Simulation summary

At the DFT (r2SCAN) level, the Cu₈In₇VSe₈S₈ (121̄) surface (C2, #5) (remark: may be polar) shows a surface energy of 0.55 J/m2.
At the r2SCAN+rVV10 level, the CdCN₂ (310) surface (I4̄2d, #122) shows a surface energy of 0.60 J/m2.
According to DFT (r2SCAN), the (100) surface of CdGeN2 (Pna21) has a surface energy of 1.48 J/m2.
At the DFT (r2SCAN) level, the (210) face of zinc titanium oxide (Zn₂TiO₄) (Pnma, #62) shows a surface energy of 0.69 J/m2.